Zr₅Te (Cmmm), under 8 GPa | HISS | min. optical phonon freq. at Γ (imag. as negative) -99.38 1/cm
CuZnAs (P6₃mc), (112̄0) plane strained biaxially by +2.4%, remaining dimensions unchanged | PBEsol | min. optical phonon freq. at Γ (imag. as negative) 34.40 1/cm
HfZrV₂Ge₂ (I4mm) | r²SCAN | min. optical phonon freq. at Γ (imag. as negative) 115.7 1/cm
Sb₂Se₃ (P3̄m1) | r²SCAN+D3(BJ) | min. optical phonon freq. at Γ (imag. as negative) 51.41 1/cm
NaLiTe (P4/nmm) | LDA | min. optical phonon freq. at Γ (imag. as negative) 70.83 1/cm
V2Fe (P-3m1), at 5 GPa | PBEsol | min. optical phonon freq. at Γ (imag. as negative) 247.6 1/cm
SrAuSF (P4/nmm) | PBEsol | min. optical phonon freq. at Γ (imag. as negative) -130.9 1/cm
Sn₂Si₃C₄Ge (P3m1), +1% [112̄0] uniaxial strain, lateral dimensions fixed | PET-MAD-S 1.6 (machine-learned potential) | min. optical phonon freq. at Γ (imag. as negative) 76.74 1/cm
Sr₄Ga₆O₁₂Te (I4̄3m) | HSE06 | min. optical phonon freq. at Γ (imag. as negative) -25.75 1/cm
As₄Te₄SeS (P2/m) | LDA | min. optical phonon freq. at Γ (imag. as negative) 54.18 1/cm
CdZn2S3 (P31m) | r²SCAN | min. optical phonon freq. at Γ (imag. as negative) 58.43 1/cm | average lattice thermal conductivity at 300 K 10.57 W/mK | in-plane (⊥ c) lattice thermal conductivity at 300 K 10.52 W/mK | c-axis phonon thermal conductivity κph at T = 300 K 10.68 W/mK | isotopically pure lattice thermal conductivity κ_pure at 300 K, averaged over x, y and z 11.05 W/mK
Ag4Zn (Immm) | HSE06 | min. optical phonon freq. at Γ (imag. as negative) 45.17 1/cm
PtO2 (R-3m) | optPBE-vdW | min. optical phonon freq. at Γ (imag. as negative) 485.7 1/cm
BaZrO₃ (P6₃/mmc) | PBEsol | min. optical phonon freq. at Γ (imag. as negative) -101.9 1/cm | mean electronic dielectric constant ε∞ 4.722 | orientationally averaged refractive index in the long-wavelength limit 2.173 | birefringence Δn (ne − no) 0.004; vs experiment: BaZrO3 (Pm-3m): electronic permittivity = 4
Ni₃Rh (Pm3̄m) | PBEsol | min. optical phonon freq. at Γ (imag. as negative) 181.1 1/cm
PtCu3 (Pm-3m), +2.4% biaxial strain in the (001) plane | PBEsol+SOC | min. optical phonon freq. at Γ (imag. as negative) 130.2 1/cm
RaSnF₆ (R3̄), under 3 GPa | r²SCAN+D3(BJ) | min. optical phonon freq. at Γ (imag. as negative) 101.7 1/cm | mean electronic dielectric constant ε∞ 2.412 | orientationally averaged refractive index in the long-wavelength limit 1.553 | birefringence Δn (ne − no) 0.029
HfPdAgSn (F4̄3m) | LDA | min. optical phonon freq. at Γ (imag. as negative) 105.5 1/cm
Au₂Ga₂P₂SbAs (P2) | PET-OMAD-S (machine-learned potential) | min. optical phonon freq. at Γ (imag. as negative) 49.06 1/cm
PbGe₂Te₃ (Cm), under biaxial strain of -1% in the (001) plane | PBEsol | min. optical phonon freq. at Γ (imag. as negative) 31.78 1/cm
GaAl₃P₂As₂ (Amm2) | PBEsol | min. optical phonon freq. at Γ (imag. as negative) 72.57 1/cm | average lattice thermal conductivity at 300 K 34.83 W/mK | isotopically pure lattice thermal conductivity κ_pure at 300 K, averaged over x, y and z 35.38 W/mK
CaB₂ZrO₆ (R3̄c) | HISS+SOC | min. optical phonon freq. at Γ (imag. as negative) 61.77 1/cm
CoAl₂ (Fm3̄m) | vdW-DF-C09 | min. optical phonon freq. at Γ (imag. as negative) 266.5 1/cm
Ta₃Ir (Pm3̄n) | LDA | min. optical phonon freq. at Γ (imag. as negative) 94.29 1/cm